## tetragonal BaZn2GeSi (I4mm)
DFT-r2SCAN results
formation enthalpy: -0.40 eV/atom